Computed values

formula & symmetry & system & method & result \\
\hline
Sc2SBr2 & R-3m & (0001) surface & r2SCAN+rVV10 & surface energy γ 0.13 J/m^2 \\
magnesium thioaluminate (MgAl2S4) & Fd-3m & temperature: 300, mass of: Al, mass: 52.0 & Boltzmann equation in r2SCAN, with Al's mass set to 52 & Tr(κ_ph)/3 at T = 300 K from the phonon Boltzmann equation at the r2SCAN level, with one atomic species assigned a different mass 8.66 W/m-K; largest principal value of the r2SCAN BTE lattice thermal conductivity tensor at 300 K with the mass of one element artificially altered 8.66 W/m-K; minimum over directions of the lattice thermal conductivity κ_l at 300 K from r2SCAN Boltzmann transport with mass substitution on one element 8.66 W/m-K; κ_L,max/κ_L,min at 300 K (r²SCAN, BTE, mass of one element modified) 1.00; orientationally averaged lattice thermal conductivity κ_l at 300 K with monoisotopic elements and mass substitution on one species (Peierls–Boltzmann equation, r2SCAN) 8.72 W/m-K; mean phonon Γ/ω at 300 K (r2SCAN BTE, atomic mass of one species altered) 1.39 % \\
Ba2ZnS3 & Pnma & (102) surface & DFT (r2SCAN) & surface energy γ 0.61 J/m^2 \\
Ti4GaSn & P-6m2 & gap: HSE06, wavelength: 193, period: 100, width: 30, height: 150 & PBEsol, with independent particles & real part of the film's complex refractive index at 193 nm 1.80; Im(ñ) of the film at 193 nm 2.39 \\
RbNaTa2O6 & P4/mmm & - & DFT (r2SCAN) & enthalpy of formation -2.86 eV atom⁻¹ \\
MgHg2Se2S & Cmc21 & - & hybrid DFT (HSE06) & computed lowest direct bandgap 1.25 eV; computed band gap including spin-orbit coupling 1.17 eV; volumetric mass density 6.29 g cm⁻³; energy relative to competing phases 56 meV per atom \\
TiNb4Mo3 & P4/mmm & - & DFT (r2SCAN) & volumetric mass density 8.74 g cm⁻³; energy relative to competing phases 24 meV per atom; cohesive energy (E_coh) 6.00 eV atom⁻¹; N(E_F) 1.03 per eV per atom \\
Zr3TaC4 & Pm-3m & - & DFT (r2SCAN) & enthalpy of formation -0.93 eV atom⁻¹ \\